Q: What does DFT (PBEsol) give for a neutral La-on-Mg antisite (LaMg) in Co₉LaMg₂ (space group C2/m, #12) (36-atom supercell)?
A: The mean density of states in a window of roughly ±0.4 eV centred on E_F is 1.260 states/eV per atom, the spin polarisation near the Fermi level is -61.47 %, the total magnetic moment per cell is 35.5 Bohr magnetons and the highest spin magnetic moment among all atomic sites is 1.478 Bohr magnetons.

Task: estimate the SOGGA result for Cu incorporated on the Zn sublattice (CuZn) (14-fold site) in Ir₄SiZn₃ (space group I4/mmm, #139) (1 in every 12 substituted).
Answer: mean density of states in a window of roughly ±0.4 eV centred on E_F 0.404 states/eV per atom

Task: estimate the HSE06 hybrid DFT result for Hg incorporated on the In sublattice (HgIn) in BiInMg₂ (space group Pmmn, #59) (1 in every 8 substituted).
Answer: mean density of states in a window of roughly ±0.4 eV centred on E_F 0.400 states/eV per atom

Task: estimate the r2SCAN meta-GGA result for In₄N₃P (space group P3m1, #156).
Answer: mean density of states in a window of roughly ±0.4 eV centred on E_F 0.073 states/eV per atom

Task: estimate the HSE06 hybrid DFT result for Ga incorporated on the Ru sublattice (GaRu) in B₃Ru₂ (space group P6₃/mmc, #194) (with 3.57% gallium).
Answer: mean density of states in a window of roughly ±0.4 eV centred on E_F 0.149 states/eV per atom

Q: What does DFT (PBEsol) give for As substituting for Se in Cu2InSeS2 (space group Cc) (1 in 6)?
A: The mean density of states in a window of roughly ±0.4 eV centred on E_F is 0.444 states/eV per atom.

Task: estimate the HISS result for a neutral Sc-site vacancy (VSc) in S₃Sc₂Zr (space group P6₃/mmc, #194) (36-atom supercell).
Answer: mean density of states in a window of roughly ±0.4 eV centred on E_F 0.329 states/eV per atom

Task: estimate the rev-vdW-DF2 result for Sb incorporated on the Se sublattice (SbSe) (site 1 of 4) in S₄Se₄TaW₃ (space group Cm, #8) (with 12.5% antimony).
Answer: mean density of states in a window of roughly ±0.4 eV centred on E_F 0.274 states/eV per atom

Task: estimate the r2SCAN meta-GGA result for Ag incorporated on the Rh sublattice (AgRh) in Pd₁₃Rh₂ (space group P1̄, #2) (1 in every 4 substituted) (remark: doubtful: the run may have ended in a false, metastable or unconverged electronic or spin state).
Answer: mean density of states in a window of roughly ±0.4 eV centred on E_F 1.577 states/eV per atom

Task: estimate the r²SCAN+SOC result for La incorporated on the Ba sublattice (LaBa) in AuBaMg (space group P6̄m2, #187) (1 in every 8 substituted).
Answer: mean density of states in a window of roughly ±0.4 eV centred on E_F 0.717 states/eV per atom

Q: What does HSEsol give for a neutral He interstitial in LaAg2O4 (space group I41/a) (28-atom cell)?
A: The mean density of states in a window of roughly ±0.4 eV centred on E_F is 0.295 states/eV per atom.

Q: What does SG4 give for a neutral Al-on-Hf antisite (AlHf) in Al₂Hf₂Ni₃Pd (space group P4̄m2, #115) (32-atom supercell)?
A: The mean density of states in a window of roughly ±0.4 eV centred on E_F is 0.599 states/eV per atom.

Task: estimate the vdW-DF3-opt2 result for ordered Zr₀.₅Ti₀.₅Te₂ (space group C2/m, #12).
Answer: mean density of states in a window of roughly ±0.4 eV centred on E_F 0.448 states/eV per atom

Task: estimate the DFT-LDA result for Nb incorporated on the Ti sublattice (NbTi) in RhTi₂ (space group I4/mmm, #139) (with 10% niobium).
Answer: mean density of states in a window of roughly ±0.4 eV centred on E_F 0.671 states/eV per atom

Task: estimate the BEEF-vdW result for a neutral Al-on-Pt antisite (site 1 of 2) in Pt3Cu2Al10 (space group C2/m) (45-atom cell).
Answer: mean density of states in a window of roughly ±0.4 eV centred on E_F 0.333 states/eV per atom

Q: What does r2SCAN meta-GGA give for As₄Ca₂Mn₃Ni (space group P4̄m2, #115) (remark: doubtful)?
A: The mean density of states in a window of roughly ±0.4 eV centred on E_F is 0.473 states/eV per atom.

Task: estimate the DFT (PBEsol) result for a neutral Pt self-interstitial (Ptᵢ) in LaP₂Pt₂Sr (space group P6₃/mmc, #194) (48-atom supercell).
Answer: mean density of states in a window of roughly ±0.4 eV centred on E_F 0.352 states/eV per atom

Q: What does SCAN+rVV10 give for AlCr₄W (space group F4̄3m, #216)?
A: The mean density of states in a window of roughly ±0.4 eV centred on E_F is 0.588 states/eV per atom.

Task: estimate the r2SCAN meta-GGA result for Al₂N₈Sn₃Zn₃ (space group Pm, #6).
Answer: mean density of states in a window of roughly ±0.4 eV centred on E_F 0.101 states/eV per atom

Q: What does rev-vdW-DF2 give for a neutral Mo-on-Hf antisite (MoHf) (8-fold site) in Hf₄MoPd₃ (space group P4/mmm, #123) (32-atom supercell)?
A: The mean density of states in a window of roughly ±0.4 eV centred on E_F is 0.842 states/eV per atom.

Q: What does r2SCAN meta-GGA give for a neutral B interstitial in NaBa2Ta3O9 (space group P-3m1) (30-atom cell)?
A: The mean density of states in a window of roughly ±0.4 eV centred on E_F is 0.184 states/eV per atom.

Q: What does r2SCAN meta-GGA give for a neutral Ag-site vacancy (VAg) in Ag₂Ca (space group Imma, #74) (24-atom supercell)?
A: The mean density of states in a window of roughly ±0.4 eV centred on E_F is 0.407 states/eV per atom.

Q: What does HSE06 hybrid DFT give for a neutral Sc-site vacancy (VSc) (site 2 of 3) in As₆Sc₅Ti (space group C2/m, #12) (36-atom supercell)?
A: The mean density of states in a window of roughly ±0.4 eV centred on E_F is 0.140 states/eV per atom.

Q: What does r2SCAN meta-GGA give for a neutral Ta-site vacancy (VTa) in Ir₉Ta₂Zr (space group P4/mmm, #123) (24-atom supercell)?
A: The mean density of states in a window of roughly ±0.4 eV centred on E_F is 0.698 states/eV per atom.